DFT results

compound, space group, system, functional, m_e* [m0], measured
Al1 Ga1 In1 N3, #156, -, DFT-PBEsol, 0.15, -
γ-cuprous iodide, -, ε_biax = -2.25% in the (111) plane, DFT (r2SCAN), 0.18, unstrained CuI (F-43m): electron mass 0.33 m_e